* hydroxylated wurtzite ZnO(0001), with 5.6 bridging OH per nm², surface Zn atom (bonded to 3 O, and to N of the adsorbate; 1.1 Å below the adsorbate-free surface's top heavy atom) beside the adsorbed product of the step O-Sn(NMe2)3* + H2O → O-Sn(NMe2)2(OH)* + HNMe2 (earlier: Sn(NMe2)4 binds at O-H and loses NMe2 as HNMe2), coverage 0.92 per nm²: PBEsol ΔSCF on r2SCAN+rVV10 geometries (remark: its lab check passed, but had no case like this; the slab has an unscreened polarization field; the slab's own field lowers the top's lines by roughly 0.2 eV against the substrate's; its calibration, in a metal, may not carry over; the product may have lower forms) core-level Zn 2p3/2 binding energy (from the vacuum level of the adsorbate-free surface, calibrated to one measured line) 1024.29 eV